Simulation summary

Crystal & Space group & Case & Method & Remark & Result \\
\hline
ordered Sn0.5Ge0.5Se & Pmc2_1, no. 26 & ε_[100] = +2%, uniaxial & GLLB-SC & - & orientationally averaged effective hole mass (harmonic average) 0.399 mₑ \\
PbAl2ZrO6 & P4/mmm & - & PBEsol & doubtful & orientationally averaged effective hole mass (harmonic average) 0.459 mₑ \\
TiSiO4 (titanium orthosilicate) & Cmmm, no. 65 & - & PBEsol & - & orientationally averaged effective hole mass (harmonic average) 1.778 mₑ; isotropic shear modulus μ (Hill approximation) 149.6 GPa; Young's modulus E in the Hill approximation 375.9 GPa; polycrystalline Poisson's ratio ν (Hill average) 0.256; aggregate compressional wave velocity V_P 10.36 km s⁻¹ \\
SnTi2Pb3O9 & Cm, no. 8 & - & r²SCAN & - & orientationally averaged effective hole mass (harmonic average) 0.666 mₑ \\